First-principles data

Q: What does r2SCAN+rVV10 give for a surface O atom (bonded to 2 Hf, and to Zr of the adsorbate; 0.1 Å above the adsorbate-free surface's top heavy atom) beside intact adsorbed ZrCp(NMe2)3 on pristine monoclinic HfO2(-111) (coverage 0.76 per nm²)?
A: The shortest bond length O-Hf is 2.06 Å, the longest bond length O-Hf is 2.17 Å and the bond length O-Zr (to the adsorbate) is 2.20 Å.